DFT results

r²SCAN predicts that CuSnAs₂ (I-42d) has an elastic constant C11 of 76.2 GPa, an elastic constant C12 of 66.5 GPa, an elastic constant C13 of 60.6 GPa, an elastic constant C33 of 85.0 GPa, an elastic constant C44 of 22.1 GPa and an elastic constant C66 of 28.7 GPa.
r²SCAN predicts that YbReO3 (Pnma) has a magnitude of the Re spin magnetic moment with spin-orbit coupling of 1.05 μ_B.
r²SCAN predicts that VCrFeSi (F-43m) has a V 3d partial density of states at the Fermi level per eV per V atom of 0.17, a Cr 3d partial density of states at the Fermi level per eV per Cr atom of 0.97, a Fe 3d partial density of states at the Fermi level per eV per Fe atom of 0.74 and a Si 3p partial density of states at the Fermi level per eV per Si atom of 0.023.
r²SCAN gives Mg₃NiAu₄ (P4/mmm) a maximum ρλ over the transport axes of 11.3 ×10⁻¹⁶ Ω m².
r²SCAN gives BaHfP₂ (R-3m) an elastic constant C11 of 131 GPa, an elastic constant C12 of 36.3 GPa, an elastic constant C13 of 51.8 GPa, an elastic constant C33 of 157 GPa, an elastic constant C44 of 61.7 GPa and an elastic constant C14 of 22.4 GPa.
r²SCAN predicts that double perovskite Ba₂YTaO₆ (Fm-3m) has a Ba 5p electron count per atom (filled states) of 5.9, an occupied Ba 5p band centre relative to the VBM of -10.81 eV, an Y 4d electron count per atom (filled states) of 1.3, an occupied Y 4d band centre relative to the VBM of -2.40 eV, a Ta 5d electron count per atom (filled states) of 2.4 and an occupied Ta 5d band centre relative to the VBM of -3.18 eV.
r²SCAN+rVV10 predicts that Cs3BiSe3 (P213) has a V_zz(Bi) of -32.6 ×10²¹ V/m², an asymmetry parameter of the electric field gradient at Bi of 0.00, a Bi quadrupolar coupling magnitude of 332 MHz, a highest Bi NQR frequency of 55.4 MHz, a V_zz(Se) of 32.9 ×10²¹ V/m² and an asymmetry parameter of the electric field gradient at Se of 0.13.
r²SCAN predicts that CrMn4Co3 (P4/mmm) has a calculated band gap of 0.0 eV.